Calculated properties

Task: estimate the DFT-PBE result for TiLaO3 in #164.
Answer: ΔEf -2.9 eV per atom

Q: What does SevenNet-0 (machine-learned potential) give for MgZnBr4 in Cmmm?
A: The ΔEf is -1.2 eV per atom.